Simulation summary

1. Al2InNi3, film with its surfaces parallel to the (110) planes, slab thickness of about 8 Å, surface indexed in the ordered cell: HSE06 work function 4.66 eV
2. yttrium(III) telluride (space group Fddd), (010) slab, t_film = 12.1 Å: r2SCAN ionization energy 5.25 eV
3. VZnScO4 (space group Imma), neutral vacancy on the vanadium sublattice, 28-site supercell: HSE06 density of states within about 0.4 eV of the Fermi level 0.000 states/eV per atom, net spin moment of the cell 3 μB
4. Al12W (space group Im-3), Be dopant on an Al site, with 8.33% beryllium: LAK density of states within about 0.4 eV of the Fermi level 0.391 states/eV per atom